TiIrSi [No. 62], [010] axis strained uniaxially by +3.6% by PBE → computed band gap 0.0 eV
GaB₅N₃P₃ [No. 156] by PBE (remark: doubtful: the gap is so narrow that the bands may be crossed or inverted) → computed band gap 0.0 eV
Ba₂ZrPbO₆ [No. 123] by r²SCAN → computed band gap 0.9 eV
tetragonal PTO [No. 99] by WC → computed band gap 1.7 eV
elpasolite dipotassium sodium hexafluoroaluminate, (111) plane strained biaxially by -2.25%, remaining dimensions unchanged by PBEsol → computed band gap 7.3 eV
BaSrHf2O6 [Amm2] by HSE06@PBE → computed band gap 5.5 eV
W4S5Te3 [Pm] by HSE06@PBE → computed band gap 0.7 eV
Y₂InN₃ [No. 164], [0001] axis strained uniaxially by -1% by GLLB-SC → computed band gap 2.2 eV
ordered WS₁.₅Se₀.₅, 2D slab by HSE03 → computed band gap 2.2 eV
PbZrO₂Se [No. 123], pressure: 12 GPa by PBE0 → computed band gap 2.0 eV
Fe₃Co₂Ni [No. 10] by LDA → computed band gap 0.0 eV
Be4HfTi3Si4 [P2/m], +4.5% shear strain between [010] and [001] by WC → computed band gap 0.0 eV
perovskite potassium magnesium fluoride, (001) in-plane biaxial strain of +1% by HSE06@PBE → computed band gap 9.4 eV
FeB-type titanium monosilicide [No. 62] by BLYP → computed band gap 0.0 eV; vs measured: band gap = 0 eV (metallic, no gap)
TaNb₂C₃ [No. 38], keeping the TaNb₂N₃ lattice by PBEsol → computed band gap 0.0 eV
Re₃Te₂Se₂Br, 2D slab, +0.5% in-plane biaxial strain by revTPSS → computed band gap 0.9 eV